Calculated properties

Formula, System, Functional, Remark, Result
amorphous In2O3, "O atom (bonded to 3 In; to 4 In without the defect; 1.62 Å from the defect) at an O vacancy (charge +2; the missing O was bonded to 3 In; nearest metals In at 2.1 Å, In at 2.2 Å, In at 2.4 Å, In at 2.8 Å and In at 3.3 Å)", r²SCAN, such values missed their lab check; a learned potential made the glass, nuclear quadrupole coupling constant C_Q of ¹⁷O 4.53 MHz; asymmetry ηQ of the quadrupole coupling tensor 0.15
amorphous In-Ga oxide (In:Ga = 1:2), "H atom (neighbours Ga at 1.56 Å (which has 4 O); nearest O at 2.42 and 2.55 Å) at interstitial H (charge -1; as H on metal; nearest metals Ga at 1.6 Å, In at 2.5 Å, Ga at 2.7 Å, Ga at 2.8 Å and In at 3.5 Å)", r²SCAN, "such values missed their lab check, which had only other elements; a learned potential made the glass; usually not the lowest form at this charge; includes a lasting rearrangement of the glass", ²H quadrupolar coupling constant (C_Q) 0.082 MHz; asymmetry ηQ of the quadrupole coupling tensor 0.07